Calculated properties

InAuHf in P6̄m2, No. 187 | r²SCAN | a-axis length: 4.683 Å | unit-cell parameter c: 3.149 Å
Pd₉WMg₂ in P4/mmm, No. 123, Sn(Mg) defect, sublattice concentration 1/8 | PBEsol | DOS near EF (about ±0.4 eV): 0.610 states/eV per atom